Calculated properties

## SiHCl₂ + HF abstraction channel of the gas-phase F + SiH₂Cl₂ reaction
ωB97M-V//ωB97X-D3(BJ) results
enthalpy change of the reaction at 298 K: -174.7 kJ/mol
ΔGr at 1 bar and 100 °C: -184.0 kJ/mol
ΔGr at 1 bar and 200 °C: -186.4 kJ/mol
ΔGr at 1 bar and 300 °C: -188.9 kJ/mol
ΔGr at 1 bar and 400 °C: -191.2 kJ/mol

## gas-phase reaction of PtCl₂(CO) with SiHCl₃ giving the oxidative-addition product PtH(SiCl₃)Cl₂(CO)
CCSD(T)//ωB97X-D3(BJ) results
remark: the same calculation in ωB97M-V missed its lab check on transition metals' reaction enthalpies; a species has a lower, rearranged form
enthalpy change of the reaction at 298 K: -120.4 kJ/mol

## the gas-phase ligand exchange NbCl5 + GeH4 → NbHCl4 + GeH3Cl
CCSD(T)//ωB97X-D3(BJ) results
remark: not checked against measurements
enthalpy change of the reaction at 298 K: 38.0 kJ/mol

## gas-phase protolysis Ru(CH3)Cp(CO)2 + HBr → RuCpBr(CO)2 + CH4
PBE0-D3(BJ)//ωB97X-D3(BJ) results
remark: the same calculation in ωB97M-V missed its lab check on transition metals' reaction enthalpies
enthalpy change of the reaction at 298 K: -124.5 kJ/mol